Simulation summary

Formula; Symmetry; Theory; E above hull [meV atom⁻¹]; E_coh [eV per atom]; Density ρ [g/cm³]; E_form (SOC) [eV per atom]
Na3Li3HgBr8; R-3m; r2SCAN+rVV10; 14; 2.90; 4.21; -1.505